Calculated properties

Calculations on a (001)-oriented surface of BaAsF [#63] (10.8 Å film) with r²SCAN yield a γ_surf of 0.43 J m-2.
With vdW-DF2, we obtain for the (001) surface of MgMnF4 [C2/c] (5.5 Å film) (remark: doubtful: it includes the strain energy of another functional's geometry) a γ_surf of 0.68 J m-2.
With HSE06, we obtain for the (100) surface of HfGeO4 [P-421m] (9.2 Å film) a γ_surf of 1.01 J m-2.
With HSE06, we obtain for ScCuAlIn [Pmmm] a volume of 18.1 Å3/atom.
With mBEEF, we obtain for a Tl-for-Hg substitution in Mg₃HgZn₂Te₆ [#156] (1 in 4) (remark: doubtful: it includes the strain energy of another functional's geometry) an energy of substitution of 0.68 eV.
With r²SCAN, we obtain for a (001) film of SrMgZn (about 8 Å thick (on the ordered crystal's own axes), with Eu for the outermost Sr) an electronic DOS in a window of about ±0.2 eV centered on the Fermi energy of 0.926 states/eV per atom, a spin polarisation of the electronic states near the Fermi level of 6.76 % and a highest spin moment of any atom of 7.008 μ_B.
Calculations on a Cd-for-Ga substitution in Ti₄GaN₂ [#63] (1 in 6) with PBEsol yield an energy of substitution of 1.70 eV.
With r²SCAN+rVV10, we obtain for Ti₅CN₄ [#139] an electronic DOS in a window of about ±0.4 eV centered on the Fermi energy of 0.380 states/eV per atom.